At the r²SCAN+SOC level, Ba6 Ge3 Pb1 Sn2 [C2] (remark: doubtful: it includes the strain energy of another functional's geometry) shows a mixing energy relative to Ba2SnGe and Ba2PbGe in the Amm2 structure of -0.066 meV per atom.